Calculated properties

Calculations on an O atom (bonded to 2 In and 1 Ga; 3.52 Å from the defect) at an O vacancy (charge +2; the missing O was bonded to 2 In and 1 Zn; nearest metals In at 1.9 Å, In at 2.3 Å, Zn at 2.4 Å, Ga at 3.4 Å and Ga at 3.5 Å) in amorphous InGaZnO₄ with HSE06 on r²SCAN geometries (remark: such values missed their lab check; a learned potential made the glass; includes a lasting rearrangement of the glass) yield a ¹⁷O QCC (C_Q) of 4.43 MHz.